a-SiO2 (4.1 OH/nm²) bearing O-MoOF3* from O-H* + MoOF4 → O-MoOF3* + HF, H2 adsorbed, 1.45 nm² periodic slab model
functional: optB88-vdW//r2SCAN+rVV10
remark: not checked against measurements; one patch of a glass that a learned potential made; the slab has a lower form
adsorption energy for molecular (undissociated) adsorption, negative if favourable: -0.15 eV